Computed values

| formula | symmetry | system | functional | remark | result | expt. |
|---|---|---|---|---|---|---|
| ZnMoO4 | P2/c | - | r2SCAN+D3(BJ) | - | computed widest DOS gap near the Fermi level E_F 2.511 eV; computed occupied-unoccupied gap 2.511 eV | band gap = 3.22 eV (wolframite) |
| B19 WIr | - | - | r²SCAN | - | N(E) within ~0.2 eV of E_F 0.592 states/eV per atom; mean Fermi velocity ⟨v_F⟩ 6.000 10⁵ m/s | - |
| hexagonal Cr2RhN | No. 187 | neutral Rh vacancy, pure-element reservoirs, 36-atom supercell | SOGGA | doubtful: it includes the strain energy of another functional's geometry | defect formation energy 3.68 eV | - |
| orthorhombic yttrium nickelate (100) | No. 62 | d_slab = 8.2 Å | HSE | - | ionization energy 6.68 eV | - |
| monoclinic La3IrPt2 | No. 12 | - | r²SCAN | - | average volume per atom 26.1 Å^3/atom | - |
| ilmenite-type CuVO3 | No. 148 | Sb on the Cu site, site fraction 1/8 | HSE | doubtful: it includes the strain energy of another functional's geometry | substitution energy E_sub -0.43 eV | - |
| triclinic AgP2BiS6 | No. 2 | Cl on the S site (site 2 of 6), site fraction 1/24 | HSE | doubtful: it includes the strain energy of another functional's geometry | substitution energy E_sub 0.88 eV | - |
| TaNbPt4 | Cmmm | - | GGA-PBEsol | - | N(E) within ~0.4 eV of E_F 0.436 states/eV per atom; formation energy referenced to the I4/mmm phases of TaPt2 and NbPt2 -0.108 meV/atom | - |
| rhombohedral Na2Li2SrP2 | No. 166 | - | r2SCAN+D3(BJ)-ATM | - | enthalpy of formation -0.85 eV/atom | - |
| kotulskite (PdTe) | P63/mmc | (10-10) surface, 14.4 Å film | r²SCAN | - | work function 4.93 eV | - |
| orthorhombic In3AsSSe2 (100) | No. 31 | d_slab = 6.2 Å | r2SCAN+D3(BJ)-ATM | doubtful: it includes the strain energy of another functional's geometry | γ_surf 0.56 J/m2 | - |
| tetragonal FeCo2Al3 (101) | No. 123 | d_slab = 10.7 Å | r²SCAN | - | average nearest-neighbor distance 2.431 Å; film thickness t from the outermost nuclear positions 9.956 Å; smallest interatomic separation 2.398 Å | - |
| Y3Si | - | film, in (010) orientation,, approximately 14 Å thick | r²SCAN | - | work function 2.98 eV | - |
| trigonal CsRbCdHgSb2 | No. 156 | Zn on the Hg site, site fraction 1/4 | GGA-PBEsol | - | substitution energy E_sub 0.15 eV | - |
| tetragonal Sr2Pd3CuSb4 | No. 115 | Bi on the Sb site (site 3 of 3), site fraction 1/16 | r²SCAN | - | substitution energy E_sub 0.55 eV | - |
| B2 cobalt aluminide | - | - | BLYP | - | average volume per atom 12.1 Å^3/atom | - |